DFT results

1. Nb in place of one Mo atom 4.6 Å below the Mo/Si-terminated tetragonal MoSi2(110) surface: rev-vdW-DF2 (remark: this method missed its lab check on pure metals) substitution energy (Nb taken from solid Nb, Mo returned to solid Mo) 0.18 eV